{"formula": "CuAl2", "sg": "P2/m", "case": "zinc incorporated on the aluminum sublattice (Zn_Al) (next to 8 Al and 4 Cu), substitution level 1/24", "xc": "LAK", "density of states within about 0.4 eV of the Fermi level [states/eV per atom]": 0.297}
{"formula": "Al2NP", "sg": "R-3m", "case": "neutral phosphorus antisite on the aluminum site (P_Al), 28-site supercell", "xc": "DFT-PBE", "density of states within about 0.4 eV of the Fermi level [states/eV per atom]": 0.192}
{"formula": "TaSe2 (tantalum diselenide)", "case": "atomically thin sheet", "xc": "DFT-PBEsol", "remark": "doubtful", "density of states within about 0.4 eV of the Fermi level [states/eV per atom]": 0.646}
{"formula": "ordered Sn0.5Si0.5", "sg": "I-4m2", "xc": "DFT-PBEsol", "density of states within about 0.4 eV of the Fermi level [states/eV per atom]": 0.425}
{"formula": "CuLa2Si3", "sg": "P-6m2", "case": "barium incorporated on the lanthanum sublattice (Ba_La), substitution level 1/8", "xc": "DFT-PBEsol", "density of states within about 0.4 eV of the Fermi level [states/eV per atom]": 0.549}
{"formula": "NbSSe", "sg": "P-3m1", "case": "tungsten incorporated on the niobium sublattice (W_Nb), substitution level 1/8", "xc": "DFT-PBEsol", "remark": "doubtful", "density of states within about 0.4 eV of the Fermi level [states/eV per atom]": 0.631}
{"formula": "EuGe2-type calcium disilicide", "xc": "DFT-PBE", "density of states within about 0.4 eV of the Fermi level [states/eV per atom]": 0.188}
{"formula": "VZrC2", "sg": "R-3m", "case": "tantalum incorporated on the vanadium sublattice (Ta_V), substitution level 1/7", "xc": "optB88-vdW", "density of states within about 0.4 eV of the Fermi level [states/eV per atom]": 0.417}